Simulation summary

Within strained cells' stresses (r2SCAN), orthorhombic RaTa8O14 in Pbam is found to have a longitudinal modulus M passed to AMSET of 372 GPa.
Within strained cells' stresses (r2SCAN), Li2CdGeS4 in Pmn21 (temperature: 300, bands: hse06, carriers: holes, doping: 19) is found to have a longitudinal modulus M passed to AMSET of 66 GPa.
rhombohedral ZnAlSbTe in R3m (temperature: 600, carriers: electrons, doping: 19) was studied in strained cells' stresses (r2SCAN+rVV10), where its longitudinal modulus M passed to AMSET equals 92 GPa.
orthorhombic Ca3SnF2 in Cmcm was studied in strained cells' stresses (r2SCAN), where its longitudinal modulus M passed to AMSET equals 83 GPa.
orthorhombic CdBeSe2 in Pna2_1 was studied in strained cells' stresses (r2SCAN+rVV10), where its longitudinal modulus M passed to AMSET equals 104 GPa.
Within strained cells' stresses (r2SCAN), CdGeN2 in Pna21 is found to have a longitudinal modulus M passed to AMSET of 263 GPa.
Within strained cells' stresses (r2SCAN+U), double perovskite lanthanum magnesium titanate is found to have a longitudinal modulus M passed to AMSET of 279 GPa.
triclinic Re2SeS3 in P-1 was studied in strained cells' stresses (r2SCAN+rVV10), where its longitudinal modulus M passed to AMSET equals 106 GPa.
Within strained cells' stresses (r2SCAN), tetragonal germanium(IV) sulfide (GeS2) in I-42d is found to have a longitudinal modulus M passed to AMSET of 46 GPa.
Within strained cells' stresses (r2SCAN+rVV10), Zn2TeSe in P-4m2 (temperature: 300, bands: hse06, carriers: electrons, doping: 19) is found to have a longitudinal modulus M passed to AMSET of 95 GPa.
chalcopyrite magnesium germanium arsenide (temperature: 900, carriers: electrons, doping: 19) was studied in strained cells' stresses (r2SCAN+rVV10), where its longitudinal modulus M passed to AMSET equals 100 GPa.
Within strained cells' stresses (r2SCAN+rVV10), orthorhombic AgGaTeSe in I2_12_12_1 is found to have a longitudinal modulus M passed to AMSET of 73 GPa.
Within strained cells' stresses (r2SCAN+rVV10), cubic thallium tantalum selenide (Tl3TaSe4) in I-43m is found to have a longitudinal modulus M passed to AMSET of 36 GPa.
tetragonal CdZn4Se5 in I-4 (temperature: 900, bands: hse06, carriers: electrons, doping: 19) was studied in strained cells' stresses (r2SCAN+rVV10), where its longitudinal modulus M passed to AMSET equals 99 GPa.
Zn5In2Te8 in I-4m2 was studied in strained cells' stresses (r2SCAN+rVV10), where its longitudinal modulus M passed to AMSET equals 70 GPa.
AgZn2InS4 in I-42m was studied in strained cells' stresses (r2SCAN), where its longitudinal modulus M passed to AMSET equals 101 GPa.